Calculated properties

Li_i in amorphous Ir₄₅Ta₅₅, relaxed from the largest voids, site-averaged / RPBE on r2SCAN geometries (remark: the same calculation in r2SCAN missed its lab check; a learned potential made the glass; some hops end in hardly any well; single hops understate the barrier to diffusion) / lowest single-hop migration barrier 1.28 eV
cubic La₂O₃, interstitial Al atom / r2SCAN (remark: this charge state isn't settled) / nearest-neighbour Al–O distance, charge state +3 1.76 angstrom / nearest-neighbour Al–O distance, charge state +1 1.81 angstrom